{"formula": "Sr2Co3O5", "sg": "Immm", "xc": "BEEF-vdW", "remark": "doubtful: it includes the strain energy of another functional's geometry", "formation enthalpy [eV/atom]": -1.55}
{"formula": "orthorhombic Ba4GeTeIBr", "sg": "Imma", "case": "Imma atomic arrangement with 100% mixed pairs", "xc": "SevenNet-l3i5 (machine-learned potential)", "formation enthalpy [eV/atom]": -1.49}